Computed values

compound & symmetry & case & theory & remark & mean atomic volume [Å3/atom] \\
\hline
Cr2GaC MAX phase & P63/mmc & +3% uniaxial strain along [1-100] & DFT (PBEsol) & - & 11 \\
MnCuTe2 & R-3m & - & DFT (PBE) & - & 22 \\
RbOH & P21/m & +1.6% biaxial strain in the (001) plane & PET-OMAD-S (machine-learned potential) & - & 17 \\
VMoN2 & P4/mmm & at a pressure of 2.5 GPa & DFT (PBEsol) & - & 9 \\
InGaNAs & R3m & - & DFT (PBE) & - & 17 \\
HgPbSe2 & Cm & - & rev-vdW-DF2 & - & 29 \\
Ti3SrBa2O9 & Cm & (001)-plane biaxial strain: -1% & rigid-ion Morse (force field) & doubtful & 12 \\
ordered Ba0.5Sr0.5TiO3 & P4/mmm & (110)-plane biaxial strain: +2.4% & PET-OMat-S (machine-learned potential) & - & 13 \\